DFT results

R-Nb2O5 [No. 12] by HSE → theoretical band-gap energy 3.86 eV [experiment: Nb2O5 (amorphous): band gap 3.4 eV]